Simulation summary

CaTlSbBr$_3$Cl$_3$ (space group P1) was studied in HSE06 (remark: doubtful: it includes the strain energy of another functional's geometry), where its mixing enthalpy with respect to P312 CaTlSbCl$_6$ and P312 CaTlSbBr$_6$ equals 0.806 meV/atom.